First-principles data

We ran r²SCAN on a neutral zirconium vacancy (site 1 of 2) in rhombohedral Zr$_{2}$GaN (space group No. 160) (supercell of 28 atoms) and found that its mean outward shift of the defect site's first shell of neighbours is 0.092 Å and its largest shift of a host atom is 0.123 Å.

When a neutral arsenic-on-phosphorus antisite defect in rhombohedral AsP$_{3}$ (space group No. 146) (supercell of 36 atoms) is calculated with r²SCAN, the mean outward shift of the defect site's first shell of neighbours is 0.072 Å and the largest shift of a host atom is 0.086 Å.

When a neutral copper vacancy in monoclinic KH$_{3}$Cu$_{2}$Se$_{2}$O$_{10}$ (space group No. 12) (supercell of 36 atoms) is calculated with r²SCAN, the mean outward shift of the defect site's first shell of neighbours is 0.106 Å and the largest shift of a host atom is 0.407 Å.

We ran r²SCAN on a neutral vanadium vacancy (site 2 of 6) in monoclinic V$_{16}$SiC$_{4}$ (space group No. 12) (supercell of 42 atoms) (remark: doubtful: a label or description may not fit the structure that was computed) and found that its mean outward shift of the defect site's first shell of neighbours is -0.031 Å.

When a neutral titanium-on-zinc antisite defect (next to 4 Ni and 8 Zn) in tetragonal Ti$_{2}$NiZn$_{5}$ (space group No. 139) (supercell of 32 atoms) is calculated with r²SCAN, the mean outward shift of the defect site's first shell of neighbours is 0.023 Å and the largest shift of a host atom is 0.057 Å.

We ran r²SCAN on a neutral Au vacancy (next to 12 Au, 1 Cu and 1 Sr) in SrAu11Cu (space group P-1) (26-atom cell) and found that its mean outward shift of the defect site's first shell of neighbours is -0.037 Å and its largest shift of a host atom is 0.202 Å.

When a neutral Sn vacancy (next to 2 Au, 3 Cu, 1 In and 3 Sn) in Au2Cu3InSn6 (space group Cm) (36-atom cell) is calculated with r²SCAN, the mean outward shift of the defect site's first shell of neighbours is -0.311 Å and the largest shift of a host atom is 2.869 Å.

When a neutral Sn-on-Si antisite (site 1 of 3) in SnSi7Ge8 (space group P3m1) (32-atom cell) is calculated with r²SCAN, the mean outward shift of the defect site's first shell of neighbours is 0.142 Å and the largest shift of a host atom is 0.180 Å.

When a neutral Zn-on-Ga antisite in VZn2Ga (space group P4/mmm) (32-atom cell) is calculated with r²SCAN, the mean outward shift of the defect site's first shell of neighbours is -0.012 Å and the largest shift of a host atom is 0.034 Å.

We ran r²SCAN on a neutral zirconium-on-lithium antisite defect (site 1 of 2) in monoclinic Li$_{2}$MnZrSe$_{4}$ (space group No. 10) (supercell of 32 atoms) (remark: not the ground state) and found that its mean outward shift of the defect site's first shell of neighbours is -0.060 Å and its largest shift of a host atom is 0.170 Å.

When a neutral oxygen vacancy (site 2 of 2) in tetragonal Cs$_{4}$O$_{5}$At (space group No. 79) (supercell of 30 atoms) is calculated with r²SCAN, the mean outward shift of the defect site's first shell of neighbours is 0.145 Å and the largest shift of a host atom is 0.300 Å.

We ran PBEsol on a neutral oxygen vacancy (next to 3 Fe and 1 Mn) in cubic MnZnFe$_{4}$O$_{8}$ (space group No. 216) (supercell of 28 atoms) and found that its mean outward shift of the defect site's first shell of neighbours is -0.185 Å and its largest shift of a host atom is 0.441 Å.